{"compound": "CN on the (0001) surface of ruthenium precovered with 9.8 oxygen atoms per nm²", "system": "slab area 1.02 × 10⁻¹⁴ cm² per cell", "method": "rev-vdW-DF2", "shortest interfacial C–Ru bond, adsorbate C to surface Ru [Å]": 1.98, "shortest interfacial N–Ru bond, adsorbate N to surface Ru [Å]": 2.43, "d(C–N) in the adsorbate [Å]": 1.22}